First-principles data

rock-salt HfN in Fm-3m by DFT-PBEsol → density of states within about 0.4 eV of the Fermi energy 0.293 states/eV per atom
RuGe in No. 62 by rev-vdW-DF2 → density of states within about 0.4 eV of the Fermi energy 0.845 states/eV per atom, maximum zone-centre vibrational frequency of the computational cell 260.2 cm⁻¹
Ti3RhMn2 in No. 123 by DFT-PBEsol → density of states within about 0.4 eV of the Fermi energy 0.732 states/eV per atom, spin polarization P close to the Fermi level -14.11 %, maximum zone-centre vibrational frequency of the computational cell 337.8 cm⁻¹, largest on-site spin moment 0.258 μB
Ca2ZnNi2 in No. 12 by DFT (LDA) → density of states within about 0.4 eV of the Fermi energy 0.553 states/eV per atom
Ga4NP2As in Pmm2 by optB88-vdW → density of states within about 0.4 eV of the Fermi energy 0.027 states/eV per atom
Zr6CN5 in No. 155, keeping the Nb6CN5 lattice by DFT-HSE06 → density of states within about 0.4 eV of the Fermi energy 0.414 states/eV per atom
Ag3AlB8 in P6/mmm by DFT-r2SCAN → density of states within about 0.4 eV of the Fermi energy 0.216 states/eV per atom
Ti3MoNi2 in No. 123 by HSEsol → density of states within about 0.4 eV of the Fermi energy 0.726 states/eV per atom
RuIr3 in No. 221 by PBEsol+SOC → density of states within about 0.4 eV of the Fermi energy 0.934 states/eV per atom
Cd3Pt6CoNi2 in C2/m by AM05 → density of states within about 0.4 eV of the Fermi energy 0.912 states/eV per atom, spin polarization P close to the Fermi level -42.16 %, largest on-site spin moment 1.934 μB
Sc2LaAl9 in No. 166 by OFR2 → density of states within about 0.4 eV of the Fermi energy 0.518 states/eV per atom
CaGeIn4S8 in R3m by DFT-PBEsol → density of states within about 0.4 eV of the Fermi energy 0.132 states/eV per atom
NbPtAl2 in No. 65 by MS2 → density of states within about 0.4 eV of the Fermi energy 0.437 states/eV per atom
HfV2AlIn3 in No. 42 by DFT-HSE06 → density of states within about 0.4 eV of the Fermi energy 0.390 states/eV per atom, arithmetic mean of the Voigt and Reuss shear moduli 56.69 GPa, Young's modulus (Voigt–Reuss–Hill average) 147.1 GPa, maximum zone-centre vibrational frequency of the computational cell 334.9 cm⁻¹, alloy formation enthalpy from the I4/mmm parent compounds HfV2In4 and HfV2Al4 21.27 meV per atom, ν_H 0.297
TiAl (titanium aluminide) in No. 62 by r2SCAN-L → density of states within about 0.4 eV of the Fermi energy 0.669 states/eV per atom
Co3NiSi8 in Pm-3m, +4.5% biaxial strain in the (110) plane, other dimensions held by r2SCAN+rVV10 → density of states within about 0.4 eV of the Fermi energy 0.310 states/eV per atom, strain energy 62.95 meV per atom, average in-plane normal stress (+ tensile, − compressive) 16.07 GPa
TaNb3Se2 in No. 99 by optB88-vdW → density of states within about 0.4 eV of the Fermi energy 0.579 states/eV per atom
TaPd5 in No. 10 by LDA (VWN) → density of states within about 0.4 eV of the Fermi energy 0.543 states/eV per atom
Sc8Te7S5 in No. 5, keeping the Sc8Se7S5 lattice by DFT-PBEsol → density of states within about 0.4 eV of the Fermi energy 0.171 states/eV per atom
GeSi5C5Sn in No. 156, +1.6% (0001) biaxial strain, out-of-plane dimension fixed by DFT-HSE06 → density of states within about 0.4 eV of the Fermi energy 0.088 states/eV per atom
WTaNbAl9 in No. 42 by DFT-PBEsol → density of states within about 0.4 eV of the Fermi energy 0.337 states/eV per atom, arithmetic mean of the Voigt and Reuss shear moduli 100.1 GPa, Young's modulus (Voigt–Reuss–Hill average) 243.1 GPa, ν_H 0.214, longitudinal wave speed c_L in a polycrystal 6.601 km/s, aggregate shear-wave velocity V_S 3.979 km/s
TaIrPtAl in No. 160 by HISS (remark: doubtful: it relaxed to a cell whose proportions differ from the given one's by over 8%) → density of states within about 0.4 eV of the Fermi energy 0.369 states/eV per atom
LaZnSi in No. 187 by DFT-PBEsol → density of states within about 0.4 eV of the Fermi energy 0.671 states/eV per atom
Y3Sc5O4 in No. 5 by TM → density of states within about 0.4 eV of the Fermi energy 0.699 states/eV per atom